Q: What does r²SCAN give for MgPt6Bi intermetallic (space group P4/mmm)?
A: The magnitude of the Bi quadrupole coupling constant is 118 MHz and the max. NQR freq. (Bi) is 19.7 MHz.

Task: estimate the r2SCAN+rVV10 result for La4GaSbN (space group Cmcm).
Answer: magnitude of the Sb quadrupole coupling constant 123 MHz, max. NQR freq. (Sb) 36.2 MHz, main component V_zz of the EFG tensor at N 3.86 ×10²¹ V/m², η_Q(N) 0.04, magnitude of the N quadrupole coupling constant 1.91 MHz and max. NQR freq. (N) 1.45 MHz

Q: What does r²SCAN give for MgNi3In2 (space group P6/mmm)?
A: The magnitude of the Ni quadrupole coupling constant is 10.5 MHz, the max. NQR freq. (Ni) is 5.46 MHz, the main component V_zz of the EFG tensor at In is -18.6 ×10²¹ V/m², the η_Q(In) is 0.00, the magnitude of the In quadrupole coupling constant is 346 MHz and the max. NQR freq. (In) is 57.7 MHz.

Q: What does r2SCAN+U give for the sodium barium uranium oxide NaBaUO4 (space group I4mm)?
A: The magnitude of the Ba quadrupole coupling constant is 75.1 MHz and the max. NQR freq. (Ba) is 37.5 MHz.